DFT results

HSE06 hybrid DFT predicts that near-interface Zn_Si in a-SiO2/a-InGaZnO4 (model 2) (at a depth of 0.9 Å in amorphous SiO2 from interface 2, 4-fold coordinated by O) (remark: one site in one model; includes a wider rearrangement of the stack; not converged with the cell's size; this method missed its lab check; includes rebonding) has a vertical CTL (-1 → -2) referenced to the VBM of a-InGaZnO4 of 2.67 eV, an energy gained by relaxing the defect in charge state -2 from the geometry of charge state -1 of 1.54 eV, a vertical CTL (-2 → -1) referenced to the VBM of a-InGaZnO4 of 0.26 eV, an energy gained by relaxing the defect in charge state -1 from the geometry of charge state -2 of 0.87 eV and a ΔQ between the relaxed geometries of charge states -1 and -2 of 6.4 amu^½ Å. HSE06 hybrid DFT predicts that Zn replacing Al near the interface of an amorphous Al2O3 layer on amorphous InGaZnO4 (at a depth of 5.0 Å in amorphous Al2O3 from interface 1, 5-fold coordinated by O) (remark: one site in one model; not converged with the cell's size; this method missed its lab check; includes rebonding) has a vertical CTL (-1 → 0) referenced to the VBM of a-InGaZnO4 of 0.20 eV, an energy gained by relaxing the defect in charge state 0 from the geometry of charge state -1 of 1.52 eV and a ΔQ between the relaxed geometries of charge states 0 and -1 of 6.7 amu^½ Å.